PBE+D3(BJ) run on CoCuSb₆ (Pmn2₁, #31), ε_[010] = +4.5%, uniaxial finished: average DOS within approximately ±0.4 eV of the Fermi level = 0.515 states/eV per atom, strain energy = 6.249 meV per atom, uniaxial normal stress (compression negative) = 1.950 GPa
WC run on Sn (P4/nmm, #129) (remark: doubtful: this method may have relaxed the cell to another structure than the given one) finished: average DOS within approximately ±0.4 eV of the Fermi level = 0.528 states/eV per atom
PBE+D3(BJ) run on GaB₃N₂P₂ (Cm, #8), +2% (001) biaxial strain finished: average DOS within approximately ±0.4 eV of the Fermi level = 0.098 states/eV per atom, mean in-plane stress (negative in compression) = 5.941 GPa
GGA-PBE run on TaV₂WO₈ (Cmm2, #35) (remark: not the ground state) finished: average DOS within approximately ±0.4 eV of the Fermi level = 0.366 states/eV per atom, spin polarization P close to the Fermi level = 27.13 %, highest spin magnetic moment among all atomic sites = 1.620 μB
GGA-PBE run on CuCo₅S₈ (F4̄3m, #216), +1% (111) biaxial strain finished: average DOS within approximately ±0.4 eV of the Fermi level = 0.576 states/eV per atom
DFT-LDA run on Al₂B₄N₅As (Cm, #8) (remark: doubtful: the cells may differ in a second way, such as a distortion that only some of them made, so their differences needn't come from the stated change) finished: average DOS within approximately ±0.4 eV of the Fermi level = 0.057 states/eV per atom
GFN1-xTB (tight binding) run on W2MoReS8 (Imm2), -1.2% uniaxial strain along [100] (remark: doubtful: it relaxed to a cell whose proportions differ from the given one's by over 8%) finished: average DOS within approximately ±0.4 eV of the Fermi level = 0.224 states/eV per atom, strain energy = 1.140 meV per atom, uniaxial normal stress (compression negative) = -1.475 GPa
r2SCAN meta-GGA run on Ga₆AlAs₃Sb₄ (R3m, #160) finished: average DOS within approximately ±0.4 eV of the Fermi level = 0.034 states/eV per atom
PW91 run on LaFe₄Sb₁₂ (Im3̄, #204), +1.5% (111) biaxial strain finished: average DOS within approximately ±0.4 eV of the Fermi level = 0.364 states/eV per atom
rev-vdW-DF2 run on WSnMo₂S₈ (P6̄m2, #187) finished: average DOS within approximately ±0.4 eV of the Fermi level = 0.090 states/eV per atom
GGA-PBEsol run on Nb₃Mn₈Al (P3m1, #156), -3% (0001) biaxial strain finished: average DOS within approximately ±0.4 eV of the Fermi level = 1.181 states/eV per atom
PBE+D3(BJ) run on Sr5Ge3H (I4/mcm) (remark: doubtful) finished: average DOS within approximately ±0.4 eV of the Fermi level = 0.471 states/eV per atom
GGA-PBEsol run on Ge₂GaSb₃Se₈ (C222, #21) finished: average DOS within approximately ±0.4 eV of the Fermi level = 0.343 states/eV per atom
r2SCAN meta-GGA run on ThCo₃ (R3̄m, #166), +1% (0001) biaxial strain finished: average DOS within approximately ±0.4 eV of the Fermi level = 1.133 states/eV per atom, spin polarization P close to the Fermi level = -59.24 %, highest spin magnetic moment among all atomic sites = 1.417 μB
vdW-DF run on TiCoNi₃Si₁₀ (R3m, #160) finished: average DOS within approximately ±0.4 eV of the Fermi level = 0.301 states/eV per atom
GGA-PBEsol run on Lu₂Ni₁₂P₇ (P6̄, #174), +4.5% biaxial strain parallel to (0001), zero out-of-plane strain finished: average DOS within approximately ±0.4 eV of the Fermi level = 0.598 states/eV per atom, strain energy = 60.75 meV per atom, mean in-plane stress (negative in compression) = 16.17 GPa
GFN1-xTB (tight binding) run on NbTi₃O₈ (Immm, #71) (remark: doubtful: the average over energy may be far from the value at the Fermi level itself, and can even change the other way) finished: average DOS within approximately ±0.4 eV of the Fermi level = 0.399 states/eV per atom
GGA-PBE run on Ni₂PCl (P4mm, #99) finished: average DOS within approximately ±0.4 eV of the Fermi level = 0.851 states/eV per atom
GGA-PBE run on PbSi₂Ge₃ (Cm, #8), +2.25% (100) biaxial strain finished: average DOS within approximately ±0.4 eV of the Fermi level = 0.126 states/eV per atom, strain energy = 7.621 meV per atom, mean in-plane stress (negative in compression) = 2.063 GPa
GGA-PBEsol run on NaGe₅ (P4̄2₁m, #113), ε_[110] = +1%, uniaxial finished: average DOS within approximately ±0.4 eV of the Fermi level = 0.204 states/eV per atom, uniaxial normal stress (compression negative) = 1.275 GPa
WC run on Ti₂Ni₂GeSi (P2₁/m, #11), -1% (010) biaxial strain (remark: doubtful: the average over energy may be far from the value at the Fermi level itself, and can even change the other way) finished: average DOS within approximately ±0.4 eV of the Fermi level = 0.558 states/eV per atom
GGA-PBEsol run on TiVW₂N₂ (C222, #21) finished: average DOS within approximately ±0.4 eV of the Fermi level = 0.440 states/eV per atom
WC run on ZrTa3Nb4N8 (P3m1), +1.5% biaxial strain in the (0001) plane, other dimensions held finished: average DOS within approximately ±0.4 eV of the Fermi level = 0.256 states/eV per atom
GGA-PBEsol run on NbMo₂N₃ (P6̄m2, #187), +0.5% (101̄0) biaxial strain finished: average DOS within approximately ±0.4 eV of the Fermi level = 0.428 states/eV per atom, strain energy = 1.009 meV per atom, mean in-plane stress (negative in compression) = 3.506 GPa